Simulation summary

Crystal & Space group & Theory & Hole eff. mass (directional harmonic avg.) [mₑ] \\
\hline
tetragonal CaCsH$_{4}$Rb & No. 107 & mTASK & 1.831 \\